Formula & Symmetry & Case & Functional & Remark & Formation energy per atom [eV/atom] \\
\hline
PdNb$_{2}$S$_{2}$Se$_{4}$ & #12 & 2D form, 1-layer & optB88-vdW & doubtful: it includes the strain energy of another functional's geometry & -0.70 \\